Computed values

| crystal | symmetry | system | theory | result |
|---|---|---|---|---|
| Ta2Mn | I4/mmm | - | DFT-HSE06 | formation energy 0.25 eV per atom |
| LaIrH6 | R-3m, rhombohedral | under biaxial strain of +2.4% in the (11-20) plane | r2SCAN+D3(BJ) | static dielectric constant 28.8 |